{"compound": "(110)-oriented CaSn₂O₅ surface", "space_group": "#63", "method": "DFT (r2SCAN)", "γ_surf [J/m²]": 0.75}
{"compound": "Ni₁₇O₂₄", "space_group": "#10", "method": "r²SCAN+U", "formation energy [eV atom⁻¹]": -0.99}
{"compound": "Rb₂BrCl₅", "space_group": "#26", "method": "r²SCAN+rVV10", "cell volume per atom [Å^3/atom]": 29.6}
{"compound": "YSbO₃", "space_group": "#148", "method": "hybrid DFT (HSE06)", "formation energy [eV atom⁻¹]": -2.43}
{"compound": "Zn12GaAl3Sb8Te10", "space_group": "P1", "method": "G0W0 with spin-orbit coupling", "calculated E_gap [eV]": 1.72}
{"compound": "Y₃C₁₂Sb₂", "space_group": "#164", "method": "rev-vdW-DF2", "ρ [g/cm3]": 4.62, "energy relative to competing phases [meV/atom]": 25, "DOS at the Fermi level [per eV per atom]": 0.20}
{"compound": "BeCdGe₂P₄", "space_group": "#82", "method": "hybrid DFT (HSE06)", "cell volume per atom [Å^3/atom]": 19.9}
{"compound": "LiAlGe₂Si₅As₂", "space_group": "#156", "method": "DFT (r2SCAN)", "formation energy [eV atom⁻¹]": -0.19}
{"compound": "(101̄4)-oriented Re₃C surface", "space_group": "#167", "method": "DFT (r2SCAN)", "electron work function [eV]": 4.53}
{"compound": "Ga₃AsSe₂", "space_group": "#156", "method": "r²SCAN+rVV10", "cell volume per atom [Å^3/atom]": 23.9}
{"compound": "TmB₂C", "space_group": "#166", "method": "r²SCAN, quasi-harmonic to first order", "r2SCAN-calculated average linear thermal expansivity at T = 300 K [ppm/°C]": 7.0, "mean αL (r²SCAN, 300–1000 K) [ppm/°C]": 8.7, "average Grüneisen parameter at 300 K (r2SCAN)": 1.39, "r2SCAN thermal pressure coefficient at 300 K [MPa/K]": 3.43}
{"compound": "MnTiGeO₅", "space_group": "#2", "method": "r²SCAN+U", "lowest optical phonon frequency at Γ [1/cm]": 77}
{"compound": "Cs₂CaGeCl₆", "space_group": "#225", "method": "r²SCAN+rVV10", "ρ [g/cm3]": 3.26, "energy relative to competing phases [meV/atom]": 30, "cohesive energy Ec [eV atom⁻¹]": 3.69}
{"compound": "Zn₂SiAs₃", "space_group": "#44", "system": "start: r²SCAN", "method": "G0W0 from r²SCAN", "inelastic lifetime τ of 2 eV electrons in the G0W0 approximation [fs]": 21.9, "inelastic mean free path of electrons at 2 eV from one-shot GW [nm]": 9.5, "inelastic lifetime τ of 2 eV holes in the G0W0 approximation [fs]": 3.3, "inelastic scattering length of holes at 2 eV in the G0W0 approximation [nm]": 1.4, "inelastic mean free path of electrons at 5 eV from one-shot GW [nm]": 2.0}
{"compound": "LaSiBO5", "space_group": "P31", "method": "DFT (r2SCAN)", "total magnetic moment per atom [μB/atom]": 0.00}
{"compound": "AgAuSiSe₃", "space_group": "#9", "method": "r²SCAN+rVV10", "cell volume per atom [Å^3/atom]": 24.3}